First-principles data

crystal & symmetry & system & functional & remark & result & lab value \\
\hline
zinc-blende InSb & F-43m & - & HSE06+D3 & - & calculated smallest direct gap 0.61 eV; calculated E_gap with SO coupling 0.35 eV; crystal density 5.88 g/cc; ΔE vs. competing phases -111 meV per atom & band gap = 0.18 eV (cubic, 300 K), band gap = 0.18 eV (zincblende, 298 K), density = 5.775 g/cm³ (cubic, 300 K) \\
Bi24InGa7O48 & Cm & - & r2SCANh & - & calculated band-gap energy 3.66 eV & - \\
Sc6SbS5 (10-1) & C2/m, No. 12 & - & r²SCAN & - & Ead (intact H2, r2SCAN) -0.15 eV & - \\
TiPtSi & Pnma, No. 62 & - & r²SCAN & - & modulus of rigidity (G) 105 GPa; modulus of elasticity 268 GPa & - \\
Mn2Co3Al & P-3m1, No. 164 & - & r²SCAN & - & E_f -0.27 eV atom⁻¹ & - \\
Na2ZnGe3 (20-1) & Cm, No. 8 & - & r²SCAN & on the Na side of (20−1), N next to Na and Zn, H to Ge and Na & r2SCAN E_act for NH3_ads dissociation 1.28 eV; dissociative adsorption barrier of gas-phase NH3 (r2SCAN) 0.79 eV; ETS for NH3 dissociation in r2SCAN 0.79 eV & - \\
SrV3O9 & C2221 & (010) surface & r²SCAN & - & H2O adsorption energy at a metal or metalloid cation site -0.85 eV; CO adsorption energy at a metal or metalloid cation site -0.29 eV; adsorption energy difference (CO minus H2O) at a metal or metalloid cation site 0.56 eV & - \\
MnCo4Ge6 & I-42m, No. 121 & isolated Sb impurity & r²SCAN & - & E_sol(Sb) 0.69 eV; dissolution energy of antimony at saturation 0.82 eV; volume change per Sb solute atom 7.2 Å³ & - \\
Cd4TeSeS2 & I-42m & - & r2SCAN+rVV10 & - & net magnetization 0.00 μB per atom & - \\
PdAg6 (10-17) & R-3m, No. 166 & - & r²SCAN & - & specific surface energy 1.00 J/m^2 & - \\
DyAl3C3 (10-10) & P63/mmc, No. 194 & - & the study of adsorption in HSE06+D4 (starting from r2SCAN's structures) & at this coverage & ΔE_ads of H (HSE06-D4) -0.61 eV & - \\
Sr3Nb2O8 & R-3m, No. 166 & gap: G0W0, wavelength: 589, thickness: 500 & an independent-particle absorption spectrum (r2SCAN, shifted to G0W0's gap) & - & calculated absorption onset relative to the band gap 0.34 eV; n(589 nm) 1.88; birefringence at 589 nm 0.025 & - \\
arsenopyrite-type FeAsSe & - & - & r2SCAN+rVV10 & - & modulus of rigidity (G) 115 GPa; modulus of elasticity 271 GPa & - \\
Ta5Ru6Rh & Immm, No. 71 & isolated Re impurity & r²SCAN & - & E_sol(Re) -0.35 eV; dissolution energy of rhenium at saturation 0.13 eV; volume change per Re solute atom 0.9 Å³ & - \\
TmFe2B2 & I4/mmm, No. 139 & - & r²SCAN & - & K0 186 GPa & - \\
Nb5N6 & P63/mcm, No. 193 & - & revTPSS & - & net magnetization 0.00 μB per atom & - \\
Ni5SiB & P4/mmm, No. 123 & - & r²SCAN & - & crystal density 7.95 g/cc; ΔE vs. competing phases 30 meV per atom; cohesive energy 5.22 eV atom⁻¹; N(EF) 0.69 per eV per atom & - \\
Cu3Co9O16 & C222, No. 21 & - & r²SCAN & the magnetic order is undecided & maximum atomic magnetic moment μ_max 2.33 Bohr magnetons; magnetization 0.00 T; magnitude of the spin polarisation P at the Fermi energy 69 %; energy gain of the FM state over the most stable alternative spin configuration -6 meV per magnetic atom & - \\
Cu2HgSiSe3S & Cm, No. 8 & - & r2SCAN+rVV10 & - & K0 73 GPa & - \\
OsAsSe & P21/c, No. 14 & - & r²SCAN & - & crystal density 10.59 g/cc; ΔE vs. competing phases -66 meV per atom; cohesive energy 4.82 eV atom⁻¹ & density = 10.77 g/cm³ (arsenopyrite type, 298 K, X-ray density) \\
K2Pd3Te4 & Fmmm & - & r2SCAN+rVV10 & - & calculated band-gap energy 0.23 eV & - \\
BaGe4O9 & P321, No. 150 & - & DD-RSH-CAM with spin-orbit coupling & - & calculated band-gap energy 7.28 eV & - \\
β-TaON & - & - & HSE & - & calculated band-gap energy 3.17 eV & band gap = 2.5 eV (approximate value) \\
Pb3O4 & Pbam, No. 55 & - & a calculation of effective masses (r2SCAN on HSE06's structure, without spin-orbit coupling) & - & conduction-band density of states effective mass 0.89 m0; valence-band DOS effective mass 0.82 m0; average hole effective mass 0.78 m0; minimum interband spacing to the next-higher band over near-edge electron states 0.00 eV; electron effective mass in the lightest direction 0.50 m0; effective electron mass mn* in the direction of largest mass 0.77 m0 & - \\
Zr2O & P312 & - & r2SCAN+rVV10 & - & elongation of the Wulff shape 1; equilibrium crystal shape (ECS) flatness 1.05; area fraction of the dominant facet family in the Wulff shape 37 %; average surface energy γ_avg of the Wulff particle 2.012 J/m^2; ΔEf (5 nm particle) -1.753 eV atom⁻¹; Wulff shape sphericity Ψ 0.95 & - \\
Ag24Mg7ScF48 & P-1, No. 2 & - & HSE & - & calculated band-gap energy 0.00 eV & - \\
Rb2Fe2TiMo6O24 & P-1 & - & r2SCAN+U & - & crystal density 3.74 g/cc; ΔE vs. competing phases 0 meV per atom & - \\
ordered Cd0.75Zn0.25S & P-43m, No. 215 & - & the Wannier-Mott model (on r2SCAN's masses and permittivity) & by the Wannier-Mott model & calculated binding energy of the exciton associated with the optical gap 0.05 eV & - \\
Ti3VC4 & Cmmm, No. 65 & neutral vacancy on the C sublattice, C-rich & r²SCAN & - & ΔEf -0.05 eV & - \\
SmTaB4 & P6/mmm & - & r2SCAN+rVV10 & - & E_f -0.76 eV atom⁻¹ & - \\
ordered Sn0.25Ge0.75Te & R3m, No. 160 & - & HSE06 with spin-orbit coupling & - & calculated band-gap energy 0.18 eV & - \\
PbTi3O7 & P21/m, No. 11 & - & the study of doping limits (r2SCAN+rVV10, against HSE06's band edges) & - & n-type Fermi-level limit below EC 0.44 eV; p-type doping limit above the VBM 0.72 eV & - \\